Calculated properties

With DFT-r2SCAN, we obtain for YSc5WO12 in No. 1 ((001) biaxial strain, ε∥ = +2%, ε⊥ = 0) a mean NN distance of 2.027 Å, a shortest O–X distance (X in the first shell) of 1.913 Å and a first-shell O bond distance (max.) of 2.346 Å. With DFT-r2SCAN, we obtain for Cd2SnSSe2 in No. 156 (same cell size and shape as Cd2ZnSSe2) a mean NN distance of 2.521 Å and a Sn-site bond length averaged over the 4 nearest neighbours of 2.742 Å. Calculations on TaZr2S5Se in P3m1 (on the lattice of TaMo2S5Se) with rVV10 yield a mean NN distance of 2.524 Å and a Zr-site bond length averaged over the 6 nearest neighbours of 2.564 Å. Calculations on TaB3 in No. 12 (same cell size and shape as VB3) with DFT-r2SCAN yield a mean NN distance of 1.842 Å and a Ta-site bond length averaged over the 12 nearest neighbours of 2.284 Å.